Calculated properties

non-crystalline In–Ga–Zn oxide with [In]:[Ga]:[Zn] = 2:1:1, O atom (bonded to 3 In and 1 Ga at 1.86 to 2.44 Å), defect-free quenched configuration #3 by r2SCAN (remark: such values missed their lab check; a learned potential made the glass) -> oxygen-17 quadrupolar coupling C_Q -2.16 MHz, quadrupolar asymmetry 0.79
gas-phase dissociation Si(OH)3(OMe)⁺ → Si(OH)2(OMe) + OH⁺ by ωB97M-V//ωB97X-D3(BJ) (remark: not checked against measurements) -> ΔE_diss(0 K) 8.98 eV
wurtzite GaN with Ca on 8.33% of the cation sites and Zr on 8.33% of the cation sites, (0001) film at -2% biaxial strain, one quasi-random Ga40Ca4Zr4N48 cell by PBEsol (remark: not checked against measurements) -> k_t² 1.4 %
Al-substituted rutile TiO₂ with interstitial lithium (16-f.u. supercell, 1 Al_Ti, 1 Li_i), most stable configuration found, cell and ions fully relaxed, Cm symmetry, ideal rutile axes (a ≤ b) by PBEsol on r2SCAN+rVV10 geometries (remark: not checked against measurements; the rutile cell can't hold a distortion that may lower it) -> average titanium Born charge along a 5.67 e, average Born effective charge of Ti along the b axis 5.76 e, average c-axis Born charge of titanium 7.19 e, average aluminum Born charge along a 4.06 e, average Born effective charge of Al along the b axis 3.87 e, average c-axis Born charge of aluminum 3.78 e
gas-phase reaction SiPh(OMe)3 + HF → SiF(OMe)3 + C6H6 by PBE0-D3(BJ) -> absolute wavenumber of the transition state's imaginary normal mode 805 cm^-1, F-H distance of the breaking bond at the TS 1.214 Å, Si-C distance of the breaking bond at the TS 2.049 Å, d(C-H) of the forming bond in the transition state 1.304 Å, d(Si-F) of the forming bond in the transition state 1.976 Å
N_O in amorphous In-Ga-Zn-O (In:Ga:Zn = 2:2:1), charge +1, as N bonded to an O, with O bonded to In at 2.03 Å, In at 2.39 Å, and N bonded to In at 2.15 Å, In at 2.19 Å, In at 2.30 Å by r2SCAN (remark: a learned potential made the glass) -> interatomic distance of the O–N bond 1.527 Å, largest harmonic vibrational wavenumber with only the defect atoms free to move 720 cm^-1, atoms-in-molecules (AIM) charge on that oxygen atom -0.83 e, atoms-in-molecules (AIM) charge on that nitrogen atom -0.88 e
Si₀.₅Ge₀.₅(100)-(2×1), one H per dimer atom, with 3.3 H per nm² then replaced by Br, reaction H(surface) + HBr(g) → Br(surface) + H2(g), 1.23 nm² slab cell by rev-vdW-DF2//r2SCAN+rVV10 (remark: r2SCAN+rVV10 missed its lab check on metals; one random arrangement of the alloy) -> cumulative average reaction energy up to this coverage, starting from zero -0.92 eV, mean energy change of the reaction on going from 1.6 nm⁻² to this coverage -0.92 eV
L11 AgSbTe₂, structure optimized with r2SCAN by HSE06 (remark: without dispersion, so weakly bound layers or chains may lie too far apart; the lattice has imaginary phonons at 295 K in one or more functionals) -> specific Sharvin conductance, (0001) plane 0.0548 ×10¹⁵ S/m², specific Sharvin conductance, (101̄0) plane 0.0551 ×10¹⁵ S/m², specific Sharvin conductance, (112̄0) plane 0.0543 ×10¹⁵ S/m², specific Sharvin conductance, (101̄1) plane 0.0543 ×10¹⁵ S/m²
GaF₃(011̄2) with a single extra GaF₃ formula unit, reaction Ga(CH3)2* + F* + CH4(g) → Ga(CH3)3* + HF(g) at the added Ga atom (originally bonded to 6 F), 2.01 nm² slab cell by rev-vdW-DF2//r2SCAN+rVV10 (remark: not checked against measurements; a state may be metastable) -> ΔE_uptake of the ligand 1.79 eV
hydroxylated monoclinic HfO₂ (1̄11) facet with 2.3 terminal OH and 2.3 μ-OH groups per nm², surface Hf atom (bonded to 5 O, and to F of the adsorbate; 2.0 Å below the adsorbate-free surface's top heavy atom) beside reacted NF3 (split into FN (on O) and 2 × F (on Hf)), surface coverage 0.76 nm⁻² by r2SCAN ΔSCF on r2SCAN+rVV10 geometries (remark: its lab check passed, but had no case like this; its calibration, in a metal, may not carry over; other products may be lower; less sure for a transition metal in a compound) -> binding energy E_b of the hafnium 4f7/2 level with respect to the vacuum level of the surface without adsorbates (calibrated to one measured line) 21.74 eV
a-Al₂O₃ (7.2 OH/nm²), reaction O-H* + Mo(NtBu)2(NMe2)2 → O-Mo(NtBu)2(NMe2)* + HNMe2 (Mo(NtBu)2(NMe2)2 = bis(tert-butylimido)bis(dimethylamido)molybdenum) at a full inhibitor layer of aniline (bound by aniline + OH* → C6H6N* + H2O; 4.5 per nm²), 1.11 nm² surface unit cell, gas-phase pressure of 10 Pa by transition-state theory on r2SCAN+rVV10 (remark: not checked against measurements; a surface atom is drawn up, over an unknown barrier; crowded by its periodic images; from a constrained structure, not a true saddle; one patch of a glass that a learned potential made; the final products' energy is unknown; the slab has a lower form; with estimated vibrations) -> log10 of the net rate per site in s⁻¹ at 150 °C, ignoring competing reactions -120.3, log10 of the net rate per site in s⁻¹ at 250 °C, ignoring competing reactions -98.4, log10 of the net rate per site in s⁻¹ at 350 °C, ignoring competing reactions -83.5
MoP in P6̄m2, Al diffusion via vacancies, substituting for Mo, as a complex with a vacant Mo site by PBEsol on r2SCAN geometries (remark: not checked against measurements; a structure wasn't relaxed in its final electronic state) -> solute–vacancy binding energy (positive = attractive) 0.22 eV